monoclinic Sc5SnTe5 (010) (space group C2/m, no. 12) by r²SCAN+rVV10 → work function 3.99 eV